Simulation summary

formula  symmetry  theory  remark  wavenumber of the lowest-lying optical phonon at the Brillouin zone centre (negative if imaginary) [cm-1]
Pd₆ScNaO₈  Pm-3  PBE  doubtful  72.97
NbYO₄  P-4m2  PBEsol  -  -191.6